Computed values

## Sn$_{6}$Mn$_{6}$Sc (P6/mmm, No. 191)
GGA-PBE results
D$_{calc}$: 7.97 g cm⁻³
E$_{hull}$ (compound itself excluded from the hull): 15 meV/atom
cohesive energy: 3.68 eV atom⁻¹
density of states at the Fermi level: 0.38 per eV per atom

## CeRhAs (P63mc)
r2SCAN meta-GGA results
shear modulus: 23 GPa
tensile modulus: 65 GPa

## ThCl4 (I41/a)
DD-r²SCANH with spin-orbit coupling results
computed energy band gap: 6.6 eV

## rubidium tetrafluorobromate (I4/mcm, No. 140)
r2SCAN meta-GGA results
formation energy per atom: -1.7 eV atom⁻¹